First-principles data

[DFT-HSE06] RuAuF6 (R-3) (remark: not the ground state): net spin moment = 0.38 μB per atom
[DFT-HSE06] tetragonal Co2FePd5 (I4/mmm): net spin moment = 1.20 μB per atom
[DFT (LDA)] cubic MoCo3 (Pm-3m): net spin moment = 0.00 μB per atom
[DFT-PBEsol] rhombohedral NaRuF6 (R-3), (0001) biaxial strain, ε = +0.5% (remark: doubtful: it relaxed to a cell whose proportions differ from the given one's by over 8%): net spin moment = 0.38 μB per atom